First-principles data

Q: What does r²SCAN give for orthorhombic barium zirconate (BaZrO3) in Imma, No. 74?
A: The vibrational contribution to the free energy at 50 K is 52 meV atom⁻¹, the vibrational contribution to the free energy at 100 K is 49 meV atom⁻¹, the vibrational contribution to the free energy at 200 K is 36 meV atom⁻¹, the vibrational contribution to the free energy at 298 K is 13 meV atom⁻¹, the vibrational contribution to the free energy at 600 K is -94 meV atom⁻¹ and the vibrational contribution to the free energy at 1000 K is -292 meV atom⁻¹.

Q: What does r²SCAN give for tetragonal Ba3Sc2O5S in P4/mmm, No. 123?
A: The E_hull is 0.0 meV atom⁻¹, the cohesive energy (E_coh) is 6.11 eV per atom and the density is 5.19 g/cm3.

Q: What does r²SCAN give for rhombohedral Hf2ZrN2 in R-3m, No. 166?
A: The relative change in cell parameter a (%) for a relative volume change of 1% is 0.34 and the relative change in cell parameter c (%) for a relative volume change of 1% is 0.33.

Q: What does r²SCAN give for tetragonal chalcocite (copper(I) sulfide)?
A: The n (E ⊥ c) is 3.376 and the refractive index nc (E ∥ c) is 3.496.

Q: What does HSE06 + spin-orbit coupling give for free carriers (electrons) in tetragonal ordered Hf0.5Ti0.5O2 in I-4m2, No. 119?
A: The (PF/τ)_max (300 K) is 9.6 ×10¹⁰ W/(m K² s), the (PF/τ)_max (600 K) is 21 ×10¹⁰ W/(m K² s) and the (PF/τ)_max (900 K) is 30 ×10¹⁰ W/(m K² s).

Task: estimate the r²SCAN + spin-orbit coupling result for electrons in Sn3O4 in P21/c.
Answer: thermopower at 900 K for a doping level of 1e+18 cm⁻³ -631 uV/K, thermopower at 900 K for a doping level of 1e+19 cm⁻³ -434 uV/K, thermopower at 900 K for a doping level of 1e+20 cm⁻³ -240 uV/K and thermopower at 900 K for a doping level of 1e+21 cm⁻³ -81 uV/K

Task: estimate the r²SCAN+U result for BaMn(SeO4)2 in R-3.
Answer: relative change in cell parameter a (%) for a relative volume change of 1% 0.21 and relative change in cell parameter c (%) for a relative volume change of 1% 0.58

Task: estimate the r²SCAN+U and HSE06 result for triclinic Sr3CaNi2W2O12 in P1, No. 1.
Answer: frequency ω of the strongest infrared-active mode 621 cm^-1, IR intensity of the most intense mode 2472 km/mol, summed IR intensity ΣI_IR 20206 km/mol and highest polar LO phonon frequency 843 cm^-1